[r2SCAN meta-GGA] chalcopyrite AgInS₂ (I-42d, #122): computed maximum gap around the Fermi energy = 0.753 eV, computed HOMO-LUMO energy gap ΔEHL = 0.753 eV; vs observed: band gap = 1.87 eV (chalcopyrite, 300 K)